AlN (space group P-6m2) by RPBE -> energy relative to the wurtzite structure 815.5 meV/atom
zinc-blende GaN (space group F-43m) by DFT-PBE -> energy relative to the wurtzite structure 5.21 meV/atom